First-principles data

Crystal  Symmetry  Functional  Static dielectric constant  lab value
TiSnO4  Cmm2  DFT (r2SCAN)  28.5  -
sodium magnesium orthophosphate (NaMgPO₄)  No. 14  r2SCAN+rVV10  4.6  -
magnesium diazide (Mg(N₃)₂)  No. 58  DFT (r2SCAN)  5.2  -
Ra3Ga3NbSi2O14  P321  DFT (r2SCAN)  12.2  -
LuSeCl  No. 59  r2SCAN+D4  10.5  -
BeSbAs  No. 33  DFT (r2SCAN)  11.7  -
GeNCl  Pmmn  r2SCAN+D4  15.4  -
Ce₃GeO₈  No. 121  DFT (r2SCAN)  30.4  -
RbAlSi₂Te₆  No. 1  r2SCAN+rVV10  9.6  -
wolframite-type magnesium molybdate  -  DFT (r2SCAN)  14.5  MgMoO4 (C2/m): static permittivity 7.07 (ceramic, microwave frequency)
LiMg₂IO₆  No. 146  DFT (r2SCAN)  8.7  -
wolframite-type scandium orthoniobate  No. 13  DFT (r2SCAN)  25.1  -